First-principles data

clean (100) surface of copper, inhibitor layer of (dimethylamino)trimethylsilane (bound by SiMe3(NMe2) → SiC5H14N* + ½ H2), 1.01 nm² of surface per supercell; rev-vdW-DF2//r²SCAN+rVV10 (remark: r2SCAN+rVV10 missed its lab check on layers' densities and losses; the full layer is unfavourable at 200 °C and 100 Pa); differential adsorption reaction energy per molecule, 1 → 2 molecules/nm² (negative = exothermic): 0.02 eV
pristine (110) facet of Mo, ordered monolayer of the phosphonic acid C12H24F3O3P (R-PO(OH)2 → RPO3H* + ½ H2, R = 12,12,12-trifluorododecyl); BEEF-vdW on rev-vdW-DF2 geometries (remark: not checked against measurements; a small difference, which magnifies errors); differential reaction energy per molecule from 3.58 to 4.09 molecules/nm² (negative = favorable): -1.7 eV; differential reaction energy per molecule from 4.09 to 4.77 molecules/nm² (negative = favorable): -3.6 eV
amorphous HfO2 with 6.7×10¹⁴ OH/cm², inhibitor layer of (diethylamino)trimethylsilane (bound by SiMe3(NEt2) + H* → SiC3H9* + C4H11N), 1.19 nm² of surface per supercell; r²SCAN+rVV10 (remark: this method missed its lab check on layers' densities and losses; one patch of a glass that a learned potential made); differential adsorption reaction energy per molecule, 0 → 0.8 molecules/nm² (negative = exothermic): -1.07 eV; differential adsorption reaction energy per molecule, 0.8 → 1.7 molecules/nm² (negative = exothermic): -1.10 eV; differential adsorption reaction energy per molecule, 1.7 → 2.5 molecules/nm² (negative = exothermic): -0.80 eV; differential adsorption reaction energy per molecule, 2.5 → 3.3 molecules/nm² (negative = exothermic): -0.51 eV
bare α-Al2O3(0001), ordered monolayer of the carboxylic acid C13H10O2 (R-COOH → RCOO* + H*, R = biphenyl-4-yl, H* on a surface anion); r²SCAN+rVV10 on rev-vdW-DF2 geometries (remark: not checked against measurements; a small difference, which magnifies errors); differential reaction energy per molecule from 2.56 to 3.41 molecules/nm² (negative = favorable): -3.7 eV; differential reaction energy per molecule from 3.41 to 5.11 molecules/nm² (negative = favorable): -2.9 eV
bare Ru(0001), inhibitor layer of 1,2,4-triazole (bound by triazole → C2H3N3*), 1.57 nm² cell; optB88-vdW//r²SCAN+rVV10 (remark: r2SCAN+rVV10 missed its lab check on layers' densities and losses); differential adsorption reaction energy per molecule, 0 → 0.6 molecules/nm² (negative = exothermic): -3.21 eV; differential adsorption reaction energy per molecule, 0.6 → 1.3 molecules/nm² (negative = exothermic): -2.95 eV; differential adsorption reaction energy per molecule, 1.3 → 1.9 molecules/nm² (negative = exothermic): -2.77 eV; differential adsorption reaction energy per molecule, 1.9 → 2.5 molecules/nm² (negative = exothermic): -3.09 eV; differential adsorption reaction energy per molecule, 2.5 → 3.2 molecules/nm² (negative = exothermic): -2.79 eV; differential adsorption reaction energy per molecule, 3.2 → 3.8 molecules/nm² (negative = exothermic): -2.89 eV
pristine (110) facet of W, ordered monolayer of the sulfonic acid C8H18O3S (R-SO3H → RSO3* + ½ H2, R = octyl); BEEF-vdW on rev-vdW-DF2 geometries (remark: not checked against measurements; a small difference, which magnifies errors); differential reaction energy per molecule from 3.54 to 4.04 molecules/nm² (negative = favorable): -2.7 eV; differential reaction energy per molecule from 4.04 to 4.72 molecules/nm² (negative = favorable): -2.4 eV
amorphous SiO2 with 4.1×10¹⁴ OH/cm², inhibitor layer of CF3C2H4SH (bound by CF3C2H4SH + OH* → C3H4SF3* + H2O), 1.45 nm² of surface per supercell; r²SCAN+rVV10 (remark: this method missed its lab check on layers' densities and losses; one patch of a glass that a learned potential made; the full layer is unfavourable at 200 °C and 100 Pa; the slab has a lower form; this layer may not form); differential adsorption reaction energy per molecule, 2.8 → 3.4 molecules/nm² (negative = exothermic): 0.69 eV; differential adsorption reaction energy per molecule, 3.4 → 4.1 molecules/nm² (negative = exothermic): 1.06 eV
uncoated TiN(100) substrate, ordered monolayer of the phosphonic acid C2H7O3P (R-PO(OH)2 → RPO3H* + ½ H2, R = ethyl); r²SCAN+rVV10 on rev-vdW-DF2 geometries (remark: not checked against measurements; a small difference, which magnifies errors); differential reaction energy per molecule from 3.20 to 3.74 molecules/nm² (negative = favorable): -3.1 eV; differential reaction energy per molecule from 3.74 to 4.48 molecules/nm² (negative = favorable): -3.6 eV
amorphous TiO2 with 4.1×10¹⁴ OH/cm², inhibitor layer of butanethiol (bound by BuSH + OH* → C4H9S* + H2O), 1.46 nm² of surface per supercell; rev-vdW-DF2//r²SCAN+rVV10 (remark: r2SCAN+rVV10 missed its lab check on layers' densities and losses; one patch of a glass that a learned potential made; the full layer is unfavourable at 200 °C and 100 Pa); differential adsorption reaction energy per molecule, 2 → 2.7 molecules/nm² (negative = exothermic): 0.13 eV; differential adsorption reaction energy per molecule, 2.7 → 3.4 molecules/nm² (negative = exothermic): 0.43 eV
amorphous Si3N4 with 4.3 NH2 and 4.3 NH per 100 Å² of surface, inhibitor layer of butanoic acid (bound by nPrCOOH + NH2* → C4H7O2* + NH3), 1.16 nm² of surface per supercell; r²SCAN+rVV10 (remark: this method missed its lab check on layers' densities and losses; one patch of a glass that a learned potential made; the slab has a lower form); differential adsorption reaction energy per molecule, 0 → 0.9 molecules/nm² (negative = exothermic): -0.90 eV; differential adsorption reaction energy per molecule, 0.9 → 1.7 molecules/nm² (negative = exothermic): -0.70 eV; differential adsorption reaction energy per molecule, 1.7 → 2.6 molecules/nm² (negative = exothermic): -0.67 eV; differential adsorption reaction energy per molecule, 2.6 → 3.4 molecules/nm² (negative = exothermic): -0.51 eV; differential adsorption reaction energy per molecule, 3.4 → 4.3 molecules/nm² (negative = exothermic): -0.59 eV